Calculated properties

r²SCAN run on CsMnP in P4/nmm, no. 129 finished: AFM–PM transition temperature TN = 321 K
r²SCAN run on Ag2Al2SnS6 in C2/m, at 300 K finished: κL = 3.0 W/(m K), lattice contribution to thermal conductivity in the isotopically pure limit = 3.1 W/(m K), phonon thermal conductivity κph in grains of size 100 nm = 2.4 W/(m K), phonon thermal diffusivity = 1.8 mm²/s, heat-capacity-weighted anharmonic linewidth-to-frequency ratio in percent = 4.7
r²SCAN run on Ba₃AuAl₄ in Pmmn, no. 59 finished: principal EFG component Vzz at the Au site = -38.5 ×10²¹ V/m², electric field gradient asymmetry η at the gold nucleus = 0.57, size of the Au NMR quadrupolar coupling CQ = 509 MHz, highest-frequency Au NQR line = 268 MHz
r²SCAN run on Na₂SO₃ in P3̄, no. 147, calculated at 300 K finished: percent of heat-carrying phonon scattering due to four-phonon processes = 26, percentage of lattice thermal conductivity from wave-like tunnelling = 31